r2SCAN+rVV10 gives monoclinic TaTe$_{2}$ (20-1) on top of hexagonal Pm (0001) a work of separation (WoS) of 2.29 J/m^2, a minimum atom–atom distance between film and substrate of 3.10 angstrom and a ΔΦ (TaTe$_{2}$ relative to Pm) of 1.61 eV. r2SCAN+rVV10 predicts that I4/mmm MoSi2(101) on R-3 MgPSe3(0001) (remark: this method failed a lab check: work of separation) has a work of separation (WoS) of 0.44 J/m^2. r2SCAN+rVV10 predicts that cubic NiAl (110) on top of tetragonal CdSiAs$_{2}$ (110) (remark: this method failed a lab check: work of separation) has a work of separation (WoS) of 1.52 J/m^2. r2SCAN+rVV10 gives monoclinic Nb$_{2}$O$_{5}$ (001) on top of orthorhombic K$_{2}$Se$_{3}$ (110) a work of separation (WoS) of 0.53 J/m^2, a minimum atom–atom distance between film and substrate of 2.53 angstrom and an interface dipole potential of 1.02 eV. r2SCAN+rVV10 gives trigonal BaMg$_{2}$P$_{2}$ (0001) on top of monoclinic Bi$_{2}$Se$_{3}$O$_{10}$ (110) a work of separation (WoS) of 0.99 J/m^2, a minimum atom–atom distance between film and substrate of 1.98 angstrom and an interface dipole potential of -0.60 eV. r2SCAN+rVV10 gives tetragonal Ta$_{4}$N$_{5}$ (100) on top of hexagonal Mg (10-10) a work of separation (WoS) of 1.93 J/m^2, a minimum atom–atom distance between film and substrate of 2.11 angstrom and a ΔΦ (Ta$_{4}$N$_{5}$ relative to Mg) of 0.64 eV. r2SCAN+rVV10 predicts that Ni (111) on top of LaOCl (001) (remark: this method failed a lab check: a work of adhesion's change between two substrates) has an interfacial cleavage energy of 0.63 J/m^2, a work of adhesion W$_{ad}$ (at most 2γ_metal) of 0.63 J/m^2 and an equilibrium contact angle of 138 deg. r2SCAN+rVV10 gives I41/amd MoB(001) on Pm-3m SmRh(100) a work of separation (WoS) of 3.98 J/m^2, a minimum atom–atom distance between film and substrate of 2.03 angstrom and a ΔΦ (MoB relative to SmRh) of 0.55 eV. r2SCAN+rVV10 predicts that hexagonal Dy (10-10) on top of tetragonal LaCuOS (001) (remark: this method failed a lab check: work of separation) has a work of separation (WoS) of 2.80 J/m^2. r2SCAN+rVV10 predicts that the C-type Lu2O3(100)/tetragonal Cu2ZnGeS4(001) interface has a work of separation (WoS) of 1.08 J/m^2, a minimum atom–atom distance between film and substrate of 1.86 angstrom and an interface dipole potential of -1.22 eV. r2SCAN+rVV10 gives tetragonal AgAlS$_{2}$ (103) on top of tetragonal AgGaS$_{2}$ (103), lattice match 4 an interfacial separation energy per unit area of 1.68 J/m^2, a d$_{min}$ across the interface of 2.25 angstrom and an interface dipole energy of 0.63 eV. r2SCAN+rVV10 gives La (111) on top of YOF (0001) (remark: this method failed a lab check: a work of adhesion's change between two substrates) an interfacial cleavage energy of 0.84 J/m^2, a work of adhesion W$_{ad}$ (at most 2γ_metal) of 0.84 J/m^2 and an equilibrium contact angle of 91 deg. r2SCAN+rVV10 gives Pna21 ZnGeN2(100) on Imma Zn2SnO4(101) [spinel (111)] a work of separation (WoS) of 2.19 J/m^2, a minimum atom–atom distance between film and substrate of 1.88 angstrom and an interface dipole potential of 1.83 eV. r2SCAN+rVV10 gives cubic AlAs (110) on top of tetragonal ZnF$_{2}$ (100) a work of separation (WoS) of 1.48 J/m^2, a minimum atom–atom distance between film and substrate of 1.76 angstrom and an interface dipole potential of 0.09 eV. r2SCAN+rVV10 predicts that stannite Ag$_{2}$ZnSnS$_{4}$ (001) on top of TiO$_{2}$ (112) [I4$_{1}$/amd] has a work of separation (WoS) of 0.42 J/m^2, a minimum atom–atom distance between film and substrate of 2.34 angstrom and an interface dipole potential of -0.29 eV. r2SCAN+rVV10 predicts that In (101) on top of BaO-terminated BaTiO$_{3}$ (001) (remark: this method failed a lab check: a work of adhesion's change between two substrates) has an interfacial cleavage energy of 0.58 J/m^2, a work of adhesion W$_{ad}$ (at most 2γ_metal) of 0.58 J/m^2 and an equilibrium contact angle of 83 deg. r2SCAN+rVV10 predicts that fcc Rh (100) on top of perovskite LaRhO$_{3}$ (100) (remark: this method failed a lab check: work of separation) has a work of separation (WoS) of 2.79 J/m^2. r2SCAN+rVV10 gives Au(001) on NaCl(110) (rock salt structure) (remark: this method failed a lab check: a work of adhesion's change between two substrates) an interfacial cleavage energy of 0.51 J/m^2, a work of adhesion W$_{ad}$ (at most 2γ_metal) of 0.51 J/m^2 and an equilibrium contact angle of 129 deg. r2SCAN+rVV10 predicts that C2/c Ta6S(10-1) on Pca21 HfO2(100) (remark: this method failed a lab check: work of separation) has a work of separation (WoS) of 2.26 J/m^2. r2SCAN+rVV10 predicts that tetragonal Mn$_{2}$Au (103) on top of hcp Tl (10-11) has a work of separation (WoS) of 1.68 J/m^2, a minimum atom–atom distance between film and substrate of 2.86 angstrom and a ΔΦ (Mn$_{2}$Au relative to Tl) of 0.79 eV. r2SCAN+rVV10 predicts that rhombohedral Sb (0001) on top of rhombohedral AlF$_{3}$ (0001) (remark: this method failed a lab check: work of separation) has a work of separation (WoS) of 0.17 J/m^2. r2SCAN+rVV10 gives cubic TiCoSb (100) on top of tetragonal Cu$_{2}$ZnGeSe$_{4}$ (001) a work of separation (WoS) of 2.36 J/m^2, a minimum atom–atom distance between film and substrate of 2.33 angstrom and an interface dipole potential of -0.84 eV. r2SCAN+rVV10 predicts that hexagonal Ta$_{2}$GaC (0001) on top of orthorhombic Mg$_{2}$SiO$_{4}$ (101) (remark: this method failed a lab check: work of separation) has a work of separation (WoS) of 1.75 J/m^2. r2SCAN+rVV10 predicts that orthorhombic Co$_{2}$Si (001) on top of monoclinic Hf$_{2}$Te (100) has a work of separation (WoS) of 3.07 J/m^2, a minimum atom–atom distance between film and substrate of 2.52 angstrom and a ΔΦ (Co$_{2}$Si relative to Hf$_{2}$Te) of 0.75 eV. r2SCAN+rVV10 gives hexagonal Ru (0001) on top of cubic Pd$_{3}$Sn (111) a work of separation (WoS) of 4.11 J/m^2, a minimum atom–atom distance between film and substrate of 2.77 angstrom and a ΔΦ (Ru relative to Pd$_{3}$Sn) of 0.20 eV. r2SCAN+rVV10 predicts that I222 Ag2BaSnSe4(001) on R-3c Ga2O3(01-12) has a work of separation (WoS) of 0.84 J/m^2, a minimum atom–atom distance between film and substrate of 2.19 angstrom and an interface dipole potential of 0.42 eV. r2SCAN+rVV10 gives trigonal Ta$_{2}$C (01-11) on top of tetragonal PdSe (110) (remark: this method failed a lab check: work of separation) a work of separation (WoS) of 2.45 J/m^2. r2SCAN+rVV10 gives Ga(010) on CaTiO3(001) (orthorhombic perovskite structure) (remark: this method failed a lab check: a work of adhesion's change between two substrates) an interfacial cleavage energy of 0.86 J/m^2, a work of adhesion W$_{ad}$ (at most 2γ_metal) of 0.86 J/m^2 and an equilibrium contact angle of 110 deg. r2SCAN+rVV10 predicts that cubic CuI (100) on top of cubic CdSe (100), lattice match 3 has an interfacial separation energy per unit area of 1.24 J/m^2, a d$_{min}$ across the interface of 2.36 angstrom and an interface dipole energy of -0.03 eV. r2SCAN+rVV10 gives Pnma Tl2BeF4(001) on Pnma Sb2S3(100) a work of separation (WoS) of 0.24 J/m^2, a minimum atom–atom distance between film and substrate of 2.95 angstrom and an interface dipole potential of -0.31 eV. r2SCAN+rVV10 predicts that tetragonal W$_{5}$Si$_{3}$ (110) on top of cubic CsAu (110) (remark: this method failed a lab check: work of separation) has a work of separation (WoS) of 1.38 J/m^2. r2SCAN+rVV10 gives monoclinic CuAl (001) on top of orthorhombic CoAsS (010) (remark: this method failed a lab check: work of separation) a work of separation (WoS) of 1.71 J/m^2.